Simulation summary

We ran r2SCAN molecular dynamics on the recoil ejection of Ti from the surface of bare C54-TiSi2(001) (surface-normal outward recoil, Er = 7.239 eV, Ti with 2 Ti-Ti / 8 Ti-Si bonds to the surface, 0.07 Å below the topmost atom, lateral cell 1.57 nm², 0 K, one trajectory) and found that its kinetic energy of the Ti along the normal (at 103.02 fs) is 0.95 eV and its kinetic energy of the Ti along the normal (at 130.84 fs) is 0.68 eV.